With HSE06-D3(BJ)//r²SCAN+rVV10, we obtain for the reaction Zr(py)* + pyridine(g) → Zr(py)2* (py = pyridine) at a top Zr atom (originally bonded to 6 F; already out on the surface, 6.4 Å from its lattice site) on fluorinated monoclinic ZrO2(-111), with 18.0 F per nm² (in a rebuilt form of the surface, 1.33 nm² cell) (remark: not checked against measurements; crowded by its periodic images; includes a rearrangement of the surface; the surface has many rebuilt forms, and lower ones may exist; the surface is metastable, as it has a lower form) an energy of reaction for ligand uptake of -1.70 eV.
With HSE06-D3(BJ)//r²SCAN+rVV10, we obtain for the reaction Al(PMe3)* + PMe3(g) → Al(PMe3)2* at a top Al atom (originally bonded to 5 F) on α-AlF3(11-20) slab (periodic surface cell, 1.39 nm² in area) (remark: not checked against measurements; a state may be metastable) an energy of reaction for ligand uptake of -0.14 eV.